| compound | space group | method | result |
|---|---|---|---|
| Ga$_{4}$Ni$_{4}$Eu$_{3}$ | I$\bar{4}$3m, no. 217 | PBE | formation energy from the elements -0.5 eV atom⁻¹ |
| Al$_{2}$Os$_{2}$SrB | P4/mmm, no. 123 | r²SCAN | shear modulus μ 92 GPa; E 224 GPa |
| TiNI (titanium nitride iodide) | Pca2$_{1}$, no. 29 | r2SCAN+rVV10 | formation energy from the elements -1.3 eV atom⁻¹ |
| SrHI (strontium hydride iodide) | P4/nmm, no. 129 | r²SCAN | shear modulus μ 12 GPa; E 30 GPa |